Computed values

Compound & Symmetry & experiment & Theory & Result \\
\hline
Cs4BiMgCl3 & P4/nmm & - & r²SCAN+rVV10 & crystallographic density D$_{x}$ 3.93 g/cm3; formation energy ΔE$_{cp}$ relative to the most competing phases 36 meV per atom; cohesive energy 3.01 eV/atom \\
Y$_{2}$GeI$_{2}$ & R$\bar{3}$m, #166 & - & r²SCAN+rVV10 & crystallographic density D$_{x}$ 5.16 g/cm3; formation energy ΔE$_{cp}$ relative to the most competing phases -57 meV per atom; cohesive energy 4.58 eV/atom \\
NaScSe$_{2}$ & R$\bar{3}$m, #166 & - & r²SCAN+rVV10 & crystallographic density D$_{x}$ 4.15 g/cm3; formation energy ΔE$_{cp}$ relative to the most competing phases -143 meV per atom; cohesive energy 4.54 eV/atom \\
NaTaSe$_{3}$ & Cmc2$_{1}$, #36 & - & DFT (r2SCAN) & crystallographic density D$_{x}$ 5.32 g/cm3; formation energy ΔE$_{cp}$ relative to the most competing phases 30 meV per atom; cohesive energy 4.25 eV/atom; electronic density of states at the Fermi level N(E$_{F}$) 0.082 per eV per atom \\
TbReSi$_{2}$ & Cmcm, #63 & - & DFT (PBE) & crystallographic density D$_{x}$ 9.19 g/cm3; formation energy ΔE$_{cp}$ relative to the most competing phases 105 meV per atom; electronic density of states at the Fermi level N(E$_{F}$) 0.53 per eV per atom \\
Sr$_{2}$ZnMoO$_{6}$ & I4/m, #87 & - & DFT (PBE) & crystallographic density D$_{x}$ 5.63 g/cm3; formation energy ΔE$_{cp}$ relative to the most competing phases 39 meV per atom; cohesive energy 5.28 eV/atom \\
chalcopyrite MgSiP$_{2}$ & - & density = 2.29 g/cm³ (chalcopyrite, from lattice constants) & r²SCAN+rVV10 & crystallographic density D$_{x}$ 2.30 g/cm3; formation energy ΔE$_{cp}$ relative to the most competing phases -77 meV per atom; cohesive energy 3.96 eV/atom \\
CeMo4O13 & Cmm2 & - & DFT (r2SCAN) & crystallographic density D$_{x}$ 5.31 g/cm3; formation energy ΔE$_{cp}$ relative to the most competing phases 79 meV per atom; cohesive energy 5.83 eV/atom; electronic density of states at the Fermi level N(E$_{F}$) 0.19 per eV per atom \\
KLi$_{4}$Br$_{5}$ & I$\bar{4}$, #82 & - & r²SCAN+rVV10 & crystallographic density D$_{x}$ 2.79 g/cm3; formation energy ΔE$_{cp}$ relative to the most competing phases 55 meV per atom; cohesive energy 3.21 eV/atom \\
TlMgCl$_{3}$ & Pnma, #62 & - & DFT (r2SCAN) & crystallographic density D$_{x}$ 4.52 g/cm3; cohesive energy 3.32 eV/atom \\
Ca3LuSb3 & R3c & - & r²SCAN+rVV10 & crystallographic density D$_{x}$ 5.43 g/cm3; cohesive energy 4.05 eV/atom \\
CaBr2·2H2O & C2/m & - & r²SCAN+D3 & crystallographic density D$_{x}$ 2.64 g/cm3; formation energy ΔE$_{cp}$ relative to the most competing phases 7 meV per atom \\
GdMg$_{4}$Cu$_{2}$Au$_{2}$ & I4/mmm, #139 & - & DFT (r2SCAN) & crystallographic density D$_{x}$ 7.84 g/cm3; formation energy ΔE$_{cp}$ relative to the most competing phases 109 meV per atom; cohesive energy 3.17 eV/atom; electronic density of states at the Fermi level N(E$_{F}$) 0.40 per eV per atom \\
NiV2O6 & P21/c & - & DFT (r2SCAN) & crystallographic density D$_{x}$ 4.83 g/cm3; formation energy ΔE$_{cp}$ relative to the most competing phases 23 meV per atom; cohesive energy 5.66 eV/atom \\
Mn$_{2}$O$_{3}$ & Im$\bar{3}$, #204 & Mn2O3 (Ia-3): cohesive energy = 4.701 eV per atom (298.15 K, atomisation enthalpy at 298 K); Mn2O3 (bixbyite, Ia-3): density = 5.1 g/cm³ & DFT (r2SCAN) & crystallographic density D$_{x}$ 5.31 g/cm3; formation energy ΔE$_{cp}$ relative to the most competing phases 58 meV per atom; cohesive energy 5.01 eV/atom; electronic density of states at the Fermi level N(E$_{F}$) 0.13 per eV per atom \\
ZrTi2Ru & P4/mmm & - & DFT (r2SCAN) & crystallographic density D$_{x}$ 6.98 g/cm3; formation energy ΔE$_{cp}$ relative to the most competing phases 59 meV per atom; cohesive energy 5.70 eV/atom; electronic density of states at the Fermi level N(E$_{F}$) 0.90 per eV per atom \\